Computed values

Within r2SCAN + harmonic transition-state theory, diffusion of interstitial Ar in tetragonal titanium monoaluminide (TiAl) (P4/mmm, no. 123) (transport along [001], the axis of lowest mobility) (remark: not checked against measurements; run without spin, though r2SCAN would give the crystal moments; most of the impurity would be trapped at vacancies, so a measured diffusivity would be lower; reaching this path from the most stable site may cost more) is found to have a log10 of the diffusion coefficient in m²/s at 100 °C of -23.3, a log10 of the diffusion coefficient in m²/s at 400 °C of -15.4, a log10 of the diffusion coefficient in m²/s at 800 °C of -11.8, an activation energy for diffusion from the Arrhenius slope at 400 °C of 1.31 eV and a log10 of the diffusion pre-exponential factor D_0 (m²/s) at 400 °C of -5.6.